Simulation summary

GaAlBi2 (space group P3m1, no. 156) was studied in PET-OMat-S (machine-learned potential) (remark: without LO-TO splitting), where its highest optical phonon frequency at Γ equals 263 1/cm.

Within DFT-PBEsol, MgGeSb2 (space group Pna21, no. 33) is found to have a m_h* (harmonic average over directions) of 0.100 m_e.

Within DFT-PBEsol, NaLiTa2O6 (space group R32, no. 155) is found to have a computed direct gap E_g,dir of 3.039 eV.

TlGeI3 (space group P21/m, no. 11) was studied in DFT (LDA), where its average electron effective mass equals 0.33 m_e.